{"formula": "Si", "sg": "Fd-3m", "case": "Ti on Si's site at the perfect screw dislocation, Burgers vector 1/2⟨110⟩, line along ⟨110⟩, core structure: glide set, reconstructed with a double period, one defect per 15.4 Å of line", "xc": "HSE06 on r2SCAN geometries", "remark": "the same calculation in r2SCAN missed its lab check", "binding energy to the dislocation (positive if they attract, Fermi level 0.22 eV above the valence band) [eV]": 1.33, "binding energy to the dislocation (positive if they attract, Fermi level 0.95 eV above the valence band) [eV]": 1.44}